Compound & Symmetry & Method & Strongest IR peak position [1/cm] & Integrated intensity of the strongest infrared absorption band [km/mol] & Infrared intensity sum [km/mol] & Highest infrared-active longitudinal optical mode frequency [1/cm] \\
\hline
vacancy-ordered double perovskite K$_{2}$PdCl$_{6}$ & - & r2SCAN & 344 & 364 & 648 & 355 \\
CsBa2SnS4Cl & I4/mcm & r2SCAN+rVV10 and r2SCAN & 361 & 603 & 2489 & 407 \\
La3MoO6 & R-3 & r2SCAN+U and HSE06 & 303 & 1492 & 8875 & 586 \\
tetragonal Ag$_{2}$MgGeO$_{4}$ & I$\bar{4}$ & r2SCAN & 475 & 1141 & 3879 & 786 \\
orthorhombic In$_{3}$GaO$_{6}$ & Cmc2$_{1}$ & r2SCAN & 419 & 1050 & 6409 & 708 \\
tetragonal Ca$_{4}$SbAsO & I4mm & r2SCAN & 378 & 1413 & 3930 & 422 \\
SiNF & Pmn21 & r2SCAN+rVV10 and r2SCAN & 909 & 960 & 2421 & 1159 \\
LBO (LiB$_{3}$O$_{5}$) & - & r2SCAN & 1253 & 947 & 7659 & 1568 \\